diffusion Monte Carlo on cohesion (with LDA's fixed nodes, against r²SCAN) predicts that orthorhombic TeSeO4 in No. 46 has a DMC correction to the cohesive energy of -0.15 eV/atom. r²SCAN+U+rVV10 predicts that monoclinic Fe8O15H6 in No. 5 has a computed direct band gap of 2.42 eV. r2SCAN predicts that rhombohedral bismuth oxide in No. 146 has a computed band gap E_g of 2.64 eV. Measurements on Bi2O3 (phase not stated) find a band gap of 2.8 eV (n-type electrode). r2SCAN predicts that TiMn2Rh in F-43m has a largest site-resolved magnetic moment of 3.89 μ_B, a J_s of 0.20 T, an absolute spin polarisation at the Fermi level of 66 % and an E(lowest non-FM order) − E(FM) of -160 meV per magnetic atom. r²SCAN+rVV10 gives CoSiTe4 in C2/c a computed band gap E_g of 0.00 eV. r2SCAN gives the orthorhombic MnWB (100) surface in No. 69 a vacuum work function of 5.01 eV. r2SCAN gives hexagonal RuFe in No. 187 a computed band gap E_g of 0.00 eV. r2SCAN gives tetragonal MgYLaO4 in No. 129 a ΔH_f of -3.20 eV/atom. r2SCAN predicts that ZrTi2CdC2 in P63/mmc has a modulus of rigidity (G) of 82.4 GPa and an elastic modulus of 206 GPa. HSE06 gives monoclinic SnMgP2 in No. 14 a computed direct band gap of 1.64 eV and a computed band gap with SOC of 1.64 eV. r2SCAN gives tetragonal MgAg2I4 in No. 121 an atomic volume of 38.1 A^3/atom. r2SCAN predicts that rhombohedral AuZnCuS2 in No. 160 has a magnetic moment of 0.00 μB per atom.